DFT results

Formula; System; Functional; Remark; Result
O vacancy with added H near the Al2O3/Ge(001) interface; 0.4 Å into amorphous Al2O3 from interface 1, the upper Ge(001) face against Al2O3; DFT-HSE06; "one site in one model; one charge is only metastable; includes a wider rearrangement of the stack; its rebonding leaves an atom further out short of a bond; this method missed its lab check"; transition level above valence band of Ge (+1/0) 1.18 eV
nitrogen replacing a dangling-bond germanium atom back-bonded to three germanium atoms close to the Ge(001)–SiO2 interface; 1.0 Å from interface 2 on the Ge side; HISS; "one site in one model; one charge is only metastable; the same calculation in HSE06 missed its lab check"; "transition level above valence band of Ge (0/-1) 0.99 eV; transition level above valence band of Ge (-1/-2) 1.19 eV"
oxygen vacancy near the GeO2/Ge(001) interface; layer: amorphous GeO2, distance from interface 1: 0.4 Å, bonded atoms: 2 Ge; DFT-HSE06; "one site in one model; a metastable level; this method missed its lab check"; "transition level above valence band of Ge (-1/-2) 0.56 eV; transition level below conduction band of Ge (-1/-2) 0.10 eV; transition level above valence band of amorphous GeO2 (-1/-2) 4.10 eV; transition level below conduction band of amorphous GeO2 (-1/-2) 1.08 eV"
H interstitial near the HfO2–Ge(001) interface; 0.2 Å into the amorphous HfO2 from interface 1, the upper (001) face of Ge against HfO2, bonded to 1 O at charge +1, bonded to 1 O at charge -1; HISS; "one site in one model; one charge is only metastable; includes a wider rearrangement of the stack; the H stays a proton, with its electrons on the stack's own atoms; not converged with the cell's size; the same calculation in HSE06 missed its lab check"; transition level above valence band of Ge (+1/0) 1.23 eV